Compound	Space group	Case	Method	Surface energy [J/m2]
monoclinic NbFeO4 (010) surface	C2/m, #12	terminated by a half layer of NbFeO4 over NbFeO4	r2SCAN+U	0.9
B2 ZnMn (111) surface	Pm-3m, #221	terminated by a half layer of Zn over Mn	r²SCAN	1.7
trigonal MnZnMgF6 (10-10) surface	P-31c, #163	terminated by a half layer of Mn2F4 over MgZnF4	r2SCAN+U	0.8
monoclinic C8HN4O2Rb (101) surface	P21/c, #14	terminated by OH (out of C3OH) over CN (out of CN2), a half layer of Rb2C8O2N2, N (out of CN2), 3 C (out of C3OH) and N	r2SCAN+rVV10	0.2
tetragonal NbHf2Si2 (201) surface	P4/mbm, #127	terminated by Si over Hf	r²SCAN	2.3
chalcopyrite CuBS2 (110) surface	-	terminated by S over CuB	r²SCAN	0.4
Sr5As2OS	P4/mmm	(101) surface, ending in half a plane of Sr2O over Sr	r2SCAN+rVV10	0.9
Heusler InTiPd2 (110) surface	-	terminated by InTiPd2 over InTiPd2	r²SCAN	1.4